compound & symmetry & system & functional & result \\
\hline
GaRhU & P$\bar{6}$2m, no. 189 & Pb$_\text{Ga}$, doped with 11.1% lead & GGA-PBEsol & density of states N(E) averaged over approximately E$_F$ ± 0.4 eV 1.713 states/eV per atom; DOS spin polarization near E$_F$ 56.22 %; net magnetic moment of the simulation cell (spin only) 15.44 μ_B; maximum site-projected spin moment 1.625 μ_B \\
Mg$_2$PdZn$_5$ & I4/mmm, no. 139 & neutral V$_\text{Mg}$, 32-atom host supercell & HSE06 & density of states N(E) averaged over approximately E$_F$ ± 0.4 eV 0.257 states/eV per atom \\
Sr2Zn2GeSn & P-6m2 & Al substituting for Ge, 1 in 4 & r²SCAN & density of states N(E) averaged over approximately E$_F$ ± 0.4 eV 0.263 states/eV per atom \\
Ca$_2$Cu$_9$Sr & C2/m, no. 12 & - & HSE06 & density of states N(E) averaged over approximately E$_F$ ± 0.4 eV 0.336 states/eV per atom \\
Ba$_3$CaSb$_4$Sn$_2$ & C2, no. 5 & - & LDA & density of states N(E) averaged over approximately E$_F$ ± 0.4 eV 0.437 states/eV per atom \\
Bi$_2$In$_6$SbSe$_3$ & C2/m, no. 12 & - & r²SCAN & density of states N(E) averaged over approximately E$_F$ ± 0.4 eV 0.325 states/eV per atom; highest Gamma-point phonon wavenumber of the calculated cell 157.2 cm⁻¹ \\
Al$_2$LaNiRh & Cmme, no. 67 & Cu$_\text{Rh}$, sublattice concentration 1/6 & HSE06 & density of states N(E) averaged over approximately E$_F$ ± 0.4 eV 0.510 states/eV per atom \\
GaSi$_3$Y$_3$ & Imm2, no. 44 & - & HSE06 & density of states N(E) averaged over approximately E$_F$ ± 0.4 eV 0.351 states/eV per atom \\